zinc-blende GaAs (space group F-43m), rhenium dopant on a gallium site, 1/16 substitution
functional: GW (G₀W₀@r2SCAN)
theoretical largest eigenvalue gap in the neighborhood of the Fermi level: 0.878 eV
theoretical HOMO-LUMO gap: 0.878 eV
experiment: undoped GaAs (F-43m): band gap 1.42 eV (300 K, bulk)